DFT results

Task: estimate the PET-OMAD-S (machine-learned potential) result for lithium molybdate [Fd-3m].
Answer: shear modulus (Hill average) 44.52 GPa, Young's modulus (Hill average) 112.7 GPa, elastic constant C11 119.5 GPa, elastic constant C12 60.19 GPa, elastic constant C44 58.49 GPa and Poisson's ratio (Hill average) 0.265

Q: What does PET-OMat-S (machine-learned potential) give for MgRu4Ga3 [R-3m]?
A: The shear modulus (Hill average) is 69.59 GPa, the Young's modulus (Hill average) is 183.5 GPa, the elastic constant C11 is 280.7 GPa, the elastic constant C12 is 130.9 GPa, the elastic constant C13 is 96.22 GPa and the elastic constant C33 is 307.7 GPa.

Task: estimate the SevenNet-0 (machine-learned potential) result for Sb₄Ta₂O₁₁ [P-1].
Answer: shear modulus (Hill average) 28.51 GPa, Young's modulus (Hill average) 69.89 GPa, Poisson's ratio (Hill average) 0.226, longitudinal speed of sound in a polycrystal 3.513 km/s, transverse speed of sound in a polycrystal 2.091 km/s and elastic Debye temperature 277.3 K

Q: What does Stillinger-Weber (force field) give for Cd5ZnS2Te4 [P3m1]?
A: The shear modulus (Hill average) is 24.31 GPa, the Young's modulus (Hill average) is 62.62 GPa, the elastic constant C11 is 81.49 GPa, the elastic constant C12 is 32.15 GPa, the elastic constant C13 is 31.27 GPa and the elastic constant C33 is 91.16 GPa.

Task: estimate the SevenNet-0 (machine-learned potential) result for NbRh₂Co [P4/mmm].
Answer: shear modulus (Hill average) 62.99 GPa, Young's modulus (Hill average) 174.4 GPa, elastic constant C11 297.7 GPa, elastic constant C12 215.9 GPa, elastic constant C13 221.6 GPa and elastic constant C33 374.8 GPa

Task: estimate the PET-MAD-S 1.6 (machine-learned potential) result for Cd₃Be₅Te₈ [R3m].
Answer: shear modulus (Hill average) 23.72 GPa, Young's modulus (Hill average) 60.79 GPa, elastic constant C11 77.27 GPa, elastic constant C12 26.51 GPa, elastic constant C13 26.65 GPa and elastic constant C33 107.3 GPa

Task: estimate the PET-MAD-S 1.6 (machine-learned potential) result for InAlAsSb [P4/mmm].
Answer: shear modulus (Hill average) 27.43 GPa, Young's modulus (Hill average) 71.79 GPa, elastic constant C11 102.0 GPa, elastic constant C12 64.01 GPa, elastic constant C13 25.16 GPa and elastic constant C33 131.1 GPa

Q: What does MACE-MPA-0+D3(BJ) (machine-learned potential) give for Hf3ZrO8 [R-3m]?
A: The shear modulus (Hill average) is 107.4 GPa, the Young's modulus (Hill average) is 282.4 GPa, the elastic constant C11 is 392.4 GPa, the elastic constant C12 is 154.6 GPa, the elastic constant C13 is 215.5 GPa and the elastic constant C33 is 332.0 GPa.